PBE0 run on orthorhombic PbCd2F6 (Immm, No. 71) finished: mean atomic volume = 14.6 Å³/atom
r2SCAN run on cubic perovskite CsYbF3 finished: mean atomic volume = 19.4 Å³/atom
r2SCAN+U run on trigonal Na2TiCl6 (P-31c, No. 163) finished: magnetization M = 0.00 μB/atom
r2SCAN run on hexagonal ScVSi (P-62m, No. 189) finished: crystal density = 4.11 g/cm^3, formation energy ΔE_cp relative to the most competing phases = 109 meV/atom, cohesive energy E_c = 5.03 eV/atom, DOS(E_F) = 0.22 per eV per atom